Within r2SCAN + transition-state theory with a kT/h prefactor, an O vacancy near the interface of Al2O3 on Si(001) (0.5 Å into the amorphous Al2O3 from interface 2, the lower (001) face of Si against Al2O3, total charge +1, reaction: H in the O vacancy → the vacancy + H on a nearby anion) (remark: one path at one site in one model; not checked against measurements) is found to have a log10 of the zero-point-energy-corrected forward reaction frequency in Hz (s⁻¹) at 125 °C of -4.9 and a log10 of the zero-point-energy-corrected forward reaction frequency in Hz (s⁻¹) at 400 °C of 2.6.

Within ωB97M-V//ωB97X-D3(BJ), the abstraction reaction Al(C2H5)3 + Br → Al(CH3CH)(C2H5)2 + HBr in the gas phase is found to have a reaction enthalpy ΔH_r (298 K) of 27.7 kJ mol⁻¹, a molar Gibbs energy change on reaction at 100 °C and a pressure of 1 bar of 15.0 kJ mol⁻¹, a molar Gibbs energy change on reaction at 200 °C and a pressure of 1 bar of 11.3 kJ mol⁻¹, a molar Gibbs energy change on reaction at 300 °C and a pressure of 1 bar of 7.5 kJ mol⁻¹ and a molar Gibbs energy change on reaction at 400 °C and a pressure of 1 bar of 3.7 kJ mol⁻¹.

Cd(Ga) in rhombohedral indium gallium zinc oxide (ZnInGaO4) (R3m) was studied in HSE06, where its d_min(Cd–O), q = +1 equals 2.10 Å and its off-center displacement of Cd (charge state +1) equals 0.06 Å.

The Zn(Al)-Si(Al) associate in sapphire (aluminum oxide) (charge +1, spin 1/2, about C1 symmetry, nucleus: O with 3 Al at 1.84 to 1.95 Å and 1 Zn at 1.92 Å, 2.7 Å from the atom with the most spin) was studied in PBEsol on HSE06 geometries, where its Fermi contact hyperfine coupling a_iso of ¹⁷O equals -14.7 MHz, its anisotropic part b of the ¹⁷O hyperfine interaction (A∥ = a_iso + 2b) equals -22.3 MHz, its electric quadrupole interaction constant eQV_zz/h of O-17 equals -3.62 MHz and its spin-up minus spin-down electron count in the atom's Voronoi cell equals 0.136 electrons.

Within DD-RSH-CAM, Be(As) in monoclinic arsenic selenide (As2Se3) (C2/m) (4i lattice site, nearest-neighbour shell of 6 Se atoms, mean separation 2.68 Å) is found to have a d_min(Be–Se), q = +1 of 2.17 Å, an off-center displacement of Be (charge state +1) of 0.67 Å, a d_min(Be–Se), q = -1 of 2.23 Å and an off-center displacement of Be (charge state -1) of 0.67 Å.

Within r²SCAN, cubic ruthenium monosilicide (RuSi) (Pm-3m) (one-dimensional strain normal to (111), laterally clamped) (remark: past the first instability in r2SCAN) is found to have a dilatation at 9% applied strain in tension of 9.0 %, a dilatation at 12% applied strain in tension of 12.0 %, a dilatation at 15% applied strain in tension of 15.0 %, a dilatation at 18% applied strain in tension of 18.0 %, a dilatation at 21% applied strain in tension of 21.0 % and a dilatation at 24% applied strain in tension of 24.0 %.

Within HSE06 at r2SCAN's lattice, the H(i)-V(O) associate in cubic scandia (q = 0, point group C1) (remark: the H fills the vacancy) is found to have a ⟨d(H–Sc)⟩ over 2 Sc neighbors of the defect H of 2.097 Å.

diffusion of the interstitial N along the Σ3 (112)[1-10] symmetric tilt grain boundary in L12 Al3Sc was studied in RPBE (remark: not checked against measurements), where its energy change on moving the defect from bulk Al3Sc to the boundary (negative if energetically favourable) equals -0.84 eV.

Within harmonic transition-state theory on rev-vdW-DF2, the reaction Co(CO)4* + O* → Co(CO)3* + CO2* on Co(0001) (remark: this method missed its lab check on barriers; a ligand is bound by another atom than usual; a lower path, on which other bonds change too, may exist; only an estimate, as no saddle converged) is found to have a 200 °C forward rate constant per site at unit coverages, log10(k/s⁻¹) of -9.6, a 300 °C forward rate constant per site at unit coverages, log10(k/s⁻¹) of -5.7, a 400 °C forward rate constant per site at unit coverages, log10(k/s⁻¹) of -2.9 and a log₁₀(k_−1/s⁻¹), reverse step, per site with θ = 1 for each reacting adsorbate, T = 300 °C of 1.3.

Within PBEsol + non-self-consistent spin-orbit coupling on rescaled r2SCAN geometries, OsAl (Pm-3m) (remark: not checked against measurements) is found to have a ballistic conductance per cross-sectional area of the bulk crystal for [110] transport at 300 K of 1.25 ×10¹⁵ S/m².

tetragonal tin (Sn) (I41/amd) (β-Sn structure, uniaxial tension along [100], other stress components relaxed) was studied in PBEsol (remark: so low a stress is rough, and there may be a later peak), where its tensile stress (true) at 1% extension equals 0.25 GPa, its tensile stress (true) at 1.38% extension equals 0.28 GPa, its tensile stress (true) at 1.75% extension equals 0.32 GPa, its tensile stress (true) at 2.1% extension equals 0.37 GPa and its tensile stress (true) at 2.5% extension equals 0.53 GPa.

Co(CH3N(CH2)CH2CH2N(CH3)CH3) adsorbed on Al/Co-terminated CoAl(110) precovered with 2.2 I per nm² (simulation cell of 0.91 nm² in the surface plane) was studied in rev-vdW-DF2 (remark: this method missed its lab check on clean surfaces), where its E_f (vs. Co(s), CH4(g), NH3(g), H2(g)) equals 5.18 eV and its change in E_ads with respect to the pristine surface (positive = less strongly bound) equals -0.04 eV.

the aqueous oxidation of the Si-B bond of Si(OH)3-BH3⁻ (a cluster model of boron-doped silicon) by HO2⁻ (3 further explicit waters, etchant at 1 mol/L, one-step oxidation) was studied in ωB97M-V/SMD//B3LYP-D4 (remark: this method missed its lab check; continuum solvation is poor at so high a charge), where its reactant-complex free energy at 25 °C, referenced to the free reactants equals 16.3 kJ mol⁻¹, its Gibbs energy of the transition state relative to the separated reactants (Si-O forms, B-O forms, Si-B breaks, O-O breaks and H transfer, 25 °C) equals 84.6 kJ mol⁻¹ and its Gibbs energy ΔG of the post-reactive complex relative to the reactants at infinite separation (25 °C) equals -484.3 kJ mol⁻¹.

The O(N)-Ca(Al) associate in wurtzite aluminum nitride (P63mc) (charge +1, spin 1/2, about C1 symmetry, nucleus: Al with 4 N at 1.85 to 1.90 Å, 1.9 Å from the atom with the most spin) was studied in DD-PBE0 on HSE06 geometries, where its ²⁷Al C_Q equals 6.14 MHz and its spin-up minus spin-down electron count in the atom's Voronoi cell equals -0.004 electrons.

The V(Ga)-Zn(Ga) associate in ZB gallium arsenide (N↑ − N↓ equivalent to 2 μB at q = 0 and 1 μB at q = -1) was studied in HISS (remark: the same atoms are lower as another defect; it has rearranged away from the named sites), where its generalized coordinate change ΔQ, charge states 0/-1 equals 14.28 amu^½ Å and its largest single-atom relaxation between charge states 0 and -1 equals 1.40 Å.

a shorted capacitor of tetragonal (P4mm) BaTiO3 (001) on SrO-ended SrRuO3(001) and under TiN(001) (17 cation planes thick, ending in TiO2, cubic perovskite SrRuO3 and rock-salt TiN strained to fit the film, abrupt single-domain model, polarized away from the top interface) was studied in RPBE on r2SCAN+rVV10 geometries (remark: not checked against measurements; the top electrode is strained by up to 6.1%; sensitive to the k-mesh; sensitive to spin; a band edge is near the Fermi level in r2SCAN+rVV10, so carriers may spill into the film), where its normal component of the electric field within the film (negative if directed against the polarisation) equals -0.1 MV/cm.

Within optB86b-vdW on r2SCAN geometries, Cd in solid solution in hexagonal palladium silicide (Pd2Si) (P-62m) (rich limits from the elemental reference phases or the onset of spontaneous vacancy formation, neglecting secondary compound phases) (remark: the same calculation in r2SCAN missed its lab check) is found to have an equilibrium activation energy for diffusion by the Pd vacancy mechanism, relative to its most stable site (Pd-rich limit) of 4.75 eV and a Si-rich equilibrium activation enthalpy of diffusion via V_Pd, with its most stable site as the zero of energy of 1.79 eV.

The H(i)-Ta(Hf) associate in HZO (HfZrO4) (Pc) (polar orthorhombic phase, Hf and Zr in alternate (001) planes, charge +1, spin 1/2, about C1 symmetry, nucleus: O with 1 Ta at 2.13 Å, 2 Zr at 2.16 to 2.26 Å, 1 Hf at 2.26 Å and 1 H at 2.43 Å, 2.13 Å from the atom with the most spin) was studied in r2SCAN on HSE06 geometries (remark: this charge is never the stable one), where its electric quadrupole interaction constant eQV_zz/h of O-17 equals 0.96 MHz and its spin-up minus spin-down electron count in the atom's Voronoi cell equals 0.037 electrons.

Within HSE06, a regular Al-O bond near the interface of Al2O3 on As-terminated In0.5Ga0.5As(001) (1.0 Å into the amorphous Al2O3 from interface 1, the upper As-terminated (001) face of In0.5Ga0.5As against Al2O3, total charge 0, reaction: Al-O + NH3 → Al-NH2 + H-O) (remark: one path at one site in one model; the bonds that change differ from those named; an end point may not be fully relaxed; the products have a lower arrangement; not checked against measurements) is found to have a formation energy of the final state from the neutral site and gas-phase NH3 of 2.12 eV.

Within DD-PBE0 on HSE06 geometries, Ag(Ti) in rutile titanium dioxide (charge -2, spin 1/2, about C2h symmetry, nucleus: Ti with 6 O at 1.81 to 2.03 Å, 2.95 Å from the atom with the most spin, mean of 2 alike) (remark: hardly checked against measurements for such a metal) is found to have an isotropic HFCC of titanium-47 of 0.68 MHz and an axial component of the ⁴⁷Ti hyperfine tensor, (A∥ − a_iso)/2 of 0.07 MHz.

Within HSE06 ΔSCF, an O atom (bonded to 2 Si at 1.62 Å with an angle of 116°; 3.7 Å from the defect's centre; 1.7 Å into the amorphous SiO2 from the interface) at an O vacancy (charge +2; 0.6 Å into the amorphous SiO2 from the interface) in a stack of Hf0.5Zr0.5O2 (orthorhombic, (100) orientation) on SiO2 (amorphous) (remark: atoms' shifts narrowly missed their lab check; one small model of the interface; the alloy is an ordered stand-in; includes a wider rearrangement of the stack; atoms move off their sites; includes this model's interface dipole) is found to have an O 1s BE shift with respect to the mean line of pristine o-Hf0.5Zr0.5O2 of 2.09 eV.

Interstitial H (charge +1; 0.2 Å into the amorphous SiO2 from the SiO2/HfO2 interface nearest the channel's lower face; nearest its centre are H at 0.0 Å, O at 1.0 Å and O at 1.8 Å) in a stack of HfO2 on Si(110) with an interfacial SiO2 layer was studied in PBEsol on HSE06 geometries (remark: atoms' shifts narrowly missed their lab check; one small model of the interface), where its defect-induced initial-state O 1s CLS of a single atom at 1.0 Å from the centre of the defect equals 1.22 eV, its defect-induced initial-state O 1s CLS of a single atom at 1.8 Å from the centre of the defect equals 0.62 eV, its defect-induced initial-state Si 2p CLS of a single atom at 2.2 Å from the centre of the defect equals 0.52 eV, its defect-induced initial-state O 1s CLS of a single atom at 2.5 Å from the centre of the defect equals 0.28 eV, its defect-induced initial-state O 1s CLS of a single atom at 2.6 Å from the centre of the defect equals 0.19 eV and its defect-induced initial-state Hf 4f CLS of a single atom at 2.7 Å from the centre of the defect equals 0.05 eV.

Sb diffusing by the vacancy mechanism in hexagonal tantalum nitride (TaN) (P-6m2) (substituting for N, as a complex with a vacant N site) was studied in optB86b-vdW on r2SCAN geometries (remark: the same calculation in r2SCAN missed its lab check; a structure wasn't relaxed in its final electronic state), where its extrinsic diffusion activation energy (fixed vacancy concentration) equals 3.95 eV.

Ni(iPr-dad)2 adsorbed on Ni/Si-terminated NiSi(111) precovered with 2.6 Si per nm² (1.54 nm² cell, iPr-dad: 1,4-diisopropyl-1,4-diazabutadiene) was studied in RPBE//rev-vdW-DF2 (remark: the same calculation in rev-vdW-DF2 missed its lab check on clean surfaces), where its surface binding energy of the adsorbate, E_b (negative if bound) equals 0.58 eV.